DFT results

Within r2SCAN meta-GGA, an Ru atom inserted into amorphous Sc2O3 (charge state +4, ground-state site in each structural model, averaged over models) (remark: this method missed its lab check; a learned potential made the glass) is found to have a distance from Ru to its nearest atom of 1.92 Å.